DFT results

| Formula | Symmetry | Case | Functional | Result |
|---|---|---|---|---|
| ordered ZnS0.2Se0.6Te0.2 | Imm2 | +3% biaxial strain in (001), no Poisson relaxation | PBEsol | mean distance to the nearest neighbour 2.486 Å; shortest distance from Se to its first shell of neighbours 2.493 Å; longest distance from Se to its first shell of neighbours 2.501 Å |
| ordered Mg0.625Hg0.375 | P63/mcm | applied [1-100]–[11-20] shear of +4.5% | PBE | mean distance to the nearest neighbour 2.850 Å; shortest distance from Mg to its first shell of neighbours 2.798 Å; longest distance from Mg to its first shell of neighbours 3.822 Å |